Simulation summary

compound, case, theory, remark, NQCC C_Q for ¹⁷O [MHz]
low-density amorphous InGaZnO₄ (5.24 g/cm³), "O atom (bonded to 2 In and 1 Zn; 3.83 Å from the defect) at an O vacancy (charge 0; the missing O was bonded to 1 In, 1 Ga and 1 Zn; nearest metals Ga at 1.5 Å, In at 1.9 Å, Zn at 3.0 Å, Zn at 3.4 Å and Zn at 3.7 Å)", LAK on r2SCAN geometries, such values missed their lab check; a learned potential made the glass, 4.26